First-principles data

Q: What does r2SCAN+rVV10 shifted to the HSE06 gap give for C15H9N (Fdd2)?
A: The na(589 nm) is 1.54, the refractive index nb at 589 nm is 1.90 and the refractive index nc at 589 nm is 2.88.